First-principles data

Calculations on gaseous CuH(dmap) (name: (1-dimethylamino-2-propoxo)hydridocopper) with G0W0@ωB97X-D3(BJ)//ωB97X-D3(BJ) (remark: not checked against measurements) yield an EB of occupied level 19 (numbered from the HOMO, degenerate levels grouped) of 13.3 eV, an EB of occupied level 20 (numbered from the HOMO, degenerate levels grouped) of 13.5 eV, an EB of occupied level 21 (numbered from the HOMO, degenerate levels grouped) of 13.6 eV, an EB of occupied level 22 (numbered from the HOMO, degenerate levels grouped) of 14.0 eV, an EB of occupied level 23 (numbered from the HOMO, degenerate levels grouped) of 14.4 eV and an EB of occupied level 24 (numbered from the HOMO, degenerate levels grouped) of 14.4 eV. With G0W0@ωB97X-D3(BJ)//ωB97X-D3(BJ), we obtain for gaseous RuCl(CO)3 (name: tricarbonylchlororuthenium) (remark: not checked against measurements) an EB of occupied level 19 (numbered from the HOMO, degenerate levels grouped) of 35.2 eV and an EB of occupied level 20 (numbered from the HOMO, degenerate levels grouped) of 36.1 eV. With G0W0@ωB97X-D3(BJ)//ωB97X-D3(BJ), we obtain for gaseous SnCl2(NMe2) (name: dichloro(dimethylamido)tin) (remark: not checked against measurements) an EB of occupied level 19 (numbered from the HOMO, degenerate levels grouped) of 17.5 eV, an EB of occupied level 20 (numbered from the HOMO, degenerate levels grouped) of 21.0 eV, an EB of occupied level 21 (numbered from the HOMO, degenerate levels grouped) of 21.6 eV, an EB of occupied level 22 (numbered from the HOMO, degenerate levels grouped) of 23.8 eV, an EB of occupied level 23 (numbered from the HOMO, degenerate levels grouped) of 23.8 eV and an EB of occupied level 24 (numbered from the HOMO, degenerate levels grouped) of 23.9 eV. Calculations on gaseous Co(acac)(CO) (name: (acetylacetonato)(carbonyl)cobalt) with G0W0@ωB97X-D3(BJ)//ωB97X-D3(BJ) (remark: not checked against measurements) yield an EB of occupied level 19 (numbered from the HOMO, degenerate levels grouped) of 13.8 eV, an EB of occupied level 20 (numbered from the HOMO, degenerate levels grouped) of 14.3 eV, an EB of occupied level 21 (numbered from the HOMO, degenerate levels grouped) of 14.5 eV, an EB of occupied level 22 (numbered from the HOMO, degenerate levels grouped) of 15.0 eV, an EB of occupied level 23 (numbered from the HOMO, degenerate levels grouped) of 15.5 eV and an EB of occupied level 24 (numbered from the HOMO, degenerate levels grouped) of 15.5 eV. Calculations on gaseous Rh(Me-amd)2 (name: bis(N,N'-dimethylacetamidinato)rhodium) with G0W0@ωB97X-D3(BJ)//ωB97X-D3(BJ) (remark: not checked against measurements) yield an EB of occupied level 19 (numbered from the HOMO, degenerate levels grouped) of 13.3 eV, an EB of occupied level 20 (numbered from the HOMO, degenerate levels grouped) of 13.8 eV, an EB of occupied level 21 (numbered from the HOMO, degenerate levels grouped) of 14.1 eV, an EB of occupied level 22 (numbered from the HOMO, degenerate levels grouped) of 14.4 eV, an EB of occupied level 23 (numbered from the HOMO, degenerate levels grouped) of 15.3 eV and an EB of occupied level 24 (numbered from the HOMO, degenerate levels grouped) of 15.8 eV. Calculations on gaseous In(NEtMe)2 (name: bis(ethylmethylamido)indium) with G0W0@ωB97X-D3(BJ)//ωB97X-D3(BJ) (remark: not checked against measurements) yield an EB of occupied level 19 (numbered from the HOMO, degenerate levels grouped) of 23.3 eV, an EB of occupied level 20 (numbered from the HOMO, degenerate levels grouped) of 23.6 eV, an EB of occupied level 21 (numbered from the HOMO, degenerate levels grouped) of 23.9 eV, an EB of occupied level 22 (numbered from the HOMO, degenerate levels grouped) of 23.9 eV and an EB of occupied level 23 (numbered from the HOMO, degenerate levels grouped) of 26.9 eV. Calculations on gaseous Rh(O2CH)2 (name: bis(formato)rhodium) with G0W0@ωB97X-D3(BJ)//ωB97X-D3(BJ) (remark: not checked against measurements) yield an EB of occupied level 19 (numbered from the HOMO, degenerate levels grouped) of 30.9 eV and an EB of occupied level 20 (numbered from the HOMO, degenerate levels grouped) of 34.1 eV. With G0W0@ωB97X-D3(BJ)//ωB97X-D3(BJ), we obtain for gaseous Hf(CH2Ph)Cl3 (name: (benzyl)trichlorohafnium) (remark: not checked against measurements) an EB of occupied level 19 (numbered from the HOMO, degenerate levels grouped) of 21.9 eV, an EB of occupied level 20 (numbered from the HOMO, degenerate levels grouped) of 23.9 eV, an EB of occupied level 21 (numbered from the HOMO, degenerate levels grouped) of 24.2 eV, an EB of occupied level 22 (numbered from the HOMO, degenerate levels grouped) of 24.5 eV, an EB of occupied level 23 (numbered from the HOMO, degenerate levels grouped) of 24.5 eV and an EB of occupied level 24 (numbered from the HOMO, degenerate levels grouped) of 24.6 eV. Calculations on gaseous RuCl2Br (name: bromodichlororuthenium) with G0W0@ωB97X-D3(BJ)//ωB97X-D3(BJ) (remark: not checked against measurements) yield an EB of occupied level 19 (numbered from the HOMO, degenerate levels grouped) of 15.0 eV, an EB of occupied level 20 (numbered from the HOMO, degenerate levels grouped) of 24.5 eV, an EB of occupied level 21 (numbered from the HOMO, degenerate levels grouped) of 24.9 eV and an EB of occupied level 22 (numbered from the HOMO, degenerate levels grouped) of 25.4 eV. Calculations on gaseous CCl3O (name: trichloromethoxy radical) with G0W0@ωB97X-D3(BJ)//ωB97X-D3(BJ) (remark: not checked against measurements) yield an EB of occupied level 19 (numbered from the HOMO, degenerate levels grouped) of 26.2 eV, an EB of occupied level 20 (numbered from the HOMO, degenerate levels grouped) of 28.0 eV, an EB of occupied level 21 (numbered from the HOMO, degenerate levels grouped) of 33.2 eV and an EB of occupied level 22 (numbered from the HOMO, degenerate levels grouped) of 34.5 eV.